{"compound": "the reaction cyclo[CH2CH2CHCHCH]* → CpH* + H* on Si-terminated C49-TiSi2(021) (axes a < c < b)", "method": "harmonic transition-state theory on r2SCAN+rVV10//rev-vdW-DF2", "remark": "the same calculation in rev-vdW-DF2 missed its lab check on barriers", "log10 of the forward rate constant in s⁻¹ (200 °C)": 3.3, "log10 of the forward rate constant in s⁻¹ (300 °C)": 5.1, "log10 of the forward rate constant in s⁻¹ (400 °C)": 6.3, "log10 of the backward rate constant in s⁻¹ (300 °C, per site at unit coverages)": 4.3}
{"compound": "the reaction CH2CHCHC* → CHCHCHC* + H* on Ir(111)", "method": "harmonic transition-state theory on RPBE//rev-vdW-DF2", "log10 of the forward rate constant in s⁻¹ (200 °C)": 7.8, "log10 of the forward rate constant in s⁻¹ (300 °C)": 8.7, "log10 of the forward rate constant in s⁻¹ (400 °C)": 9.3, "log10 of the backward rate constant in s⁻¹ (300 °C, per site at unit coverages)": 8.1}